DFT results

| Crystal | Space group | Functional | Remark | Magnetic moment [Bohr magnetons per atom] |
|---|---|---|---|---|
| CdBrF | Pnma, No. 62 | HSEsol | - | 0.00 |
| AuTl<sub>2</sub> | Pnma, No. 62 | r2SCAN | - | 0.00 |
| NaNiH3 | Pm-3m | PBE | - | 0.00 |
| Er<sub>4</sub>InSb<sub>5</sub> | R-3m, No. 166 | r2SCAN | 4f moments left out | 0.00 |
| TlVCl<sub>3</sub> | P6<sub>3</sub>/mmc, No. 194 | PBE | - | 0.00 |
| MgH<sub>2</sub> | Pa-3, No. 205 | HSE06 | - | 0.00 |
| HfSe<sub>2</sub> | P6<sub>3</sub>mc, No. 186 | PBE | - | 0.00 |
| BePO<sub>2</sub>F<sub>3</sub> | Ima2, No. 46 | r2SCAN | - | 0.00 |
| TlSr2YCu2O7 | P4/mmm | r2SCAN | - | 0.00 |
| Sc<sub>3</sub>Hf | P-6m2, No. 187 | PBE | - | 0.25 |
| RaNd<sub>2</sub>FeO<sub>5</sub> | I4/mcm, No. 140 | r2SCAN | 4f moments left out; the magnetic order is undecided | 0.44 |
| K<sub>2</sub>MnSe<sub>2</sub> | Ibam, No. 72 | HSE06 | - | 0.00 |